crystal & symmetry & theory & remark & energy relative to the composition-weighted average of BeSe and BeS in their F-43m forms [meV/atom] \\
\hline
Be$_2$SeS & No. 115 & r2SCAN+D3(BJ) & - & 15.16 \\
Be8SeS7 & F-43m & r2SCAN+D4 & doubtful: it includes the strain energy of another functional's geometry & 8.013 \\